Calculated properties

With r2SCAN+U, we obtain for FeSnWO6 [C2/c] (remark: without LO-TO splitting) a highest-frequency Γ mode without LO–TO splitting of 836 cm^-1.
Calculations on purple plague (AuAl₂) with r2SCAN yield an electron-phonon resistivity at 300 K of 6 micro-ohm cm. When it is measured, the resistivity is 8 μΩ cm.
Calculations on CdGaSbSe [#160] with r2SCAN+rVV10 yield a V/N of 28 Å^3/atom.
Calculations on sodium copper trifluoride [#14] with HSE06 yield a clamped-ion dielectric permittivity ε(∞) of 2.22, a real part of the refractive index of 1.49, a birefringence of 0.029, an electronic zero-frequency reflectivity R(0) of 0.039 and an electronic polarizability αe of 4.02 Å³ per formula unit.
Calculations on CaGe2O5 [Pbam] with r2SCAN yield a hole Fröhlich mass of 7.4 m₀ and a me* (Fröhlich model) of 0.33 m₀.
With r2SCAN+U + SOC, we obtain for p-type conduction in calcium tungsten oxide (Ca₂W₃O₈) [#8] a thermoelectric power at 900 K and a carrier density of 1e+18 cm⁻³ of 783 μV/K, a thermoelectric power at 900 K and a carrier density of 1e+19 cm⁻³ of 586 μV/K, a thermoelectric power at 900 K and a carrier density of 1e+20 cm⁻³ of 388 μV/K and a thermoelectric power at 900 K and a carrier density of 1e+21 cm⁻³ of 187 μV/K.
Calculations on barium copper iron fluoride (Ba₂Cu₂FeF₁₂) [#2] with r2SCAN+U yield a shortest Cu–F distance of 1.86 angstrom, a shortest Fe–F distance of 1.90 angstrom and a shortest Ba–F distance of 2.70 angstrom.
With r2SCAN + SOC, we obtain for ScGeSe3 [Cmc21] (remark: The undoped crystal's own electrons and holes change the coefficient by 10 μV/K or more up to 10²¹ per cm³ at 300 K, up to 10²¹ at 600 K and up to 10²¹ at 900 K, and the second set's often at heavier doping and lower temperature too. Those values, of which some even have their sign reversed, hang on the overlap, and on giving electrons and holes the same relaxation time. r2SCAN can close a real gap. HSE06 gives these bands no gap) a Seebeck coefficient along c at zero doping and T = 300 K of -1 μV/K, a Seebeck coefficient along c at zero doping and T = 600 K of -2 μV/K and a Seebeck coefficient along c at zero doping and T = 900 K of -4 μV/K.
With r2SCAN + SOC, we obtain for p-type conduction in tin tantalum fluoride (SnTaF₇) [#11] a thermoelectric power at 900 K and a carrier density of 1e+18 cm⁻³ of 825 μV/K, a thermoelectric power at 900 K and a carrier density of 1e+19 cm⁻³ of 626 μV/K, a thermoelectric power at 900 K and a carrier density of 1e+20 cm⁻³ of 428 μV/K and a thermoelectric power at 900 K and a carrier density of 1e+21 cm⁻³ of 227 μV/K.
With HSE06 + SOC, we obtain for barium indium arsenide (BaIn₂As₂) [#10] a S_undoped(600 K) of -296 μV/K and a S_undoped(900 K) of -206 μV/K.
With r2SCAN + SOC, we obtain for holes in AcOBr [P4/nmm] a thermoelectric power at 900 K and a carrier density of 1e+18 cm⁻³ of 765 μV/K, a thermoelectric power at 900 K and a carrier density of 1e+19 cm⁻³ of 567 μV/K, a thermoelectric power at 900 K and a carrier density of 1e+20 cm⁻³ of 373 μV/K and a thermoelectric power at 900 K and a carrier density of 1e+21 cm⁻³ of 199 μV/K.
With r2SCAN + SOC, we obtain for Bi4SnS7 [P-3m1] (remark: The undoped crystal's own electrons and holes change the coefficient by 10 μV/K or more up to 10¹⁸ per cm³ at 300 K, up to 10²⁰ at 600 K and up to 10²⁰ at 900 K, and the second set's often at heavier doping and lower temperature too. Those values, of which some even have their sign reversed, hang on the gap, and on giving electrons and holes the same relaxation time. r2SCAN usually makes a gap too narrow. HSE06 gives these bands a gap of 0.50 eV) an undoped thermopower S at room temperature with relaxation time inversely proportional to the DOS of -431 μV/K, an undoped thermopower S at 600 K with relaxation time inversely proportional to the DOS of -212 μV/K and an undoped thermopower S at 900 K with relaxation time inversely proportional to the DOS of -137 μV/K.